Computed values

Task: estimate the DFT (PBEsol) result for tetragonal SrMgAg5(100) [I-4m2] (10.8-Å-thick slab).
Answer: mean density of states in a window of roughly ±0.2 eV centred on EF 0.404 states/eV per atom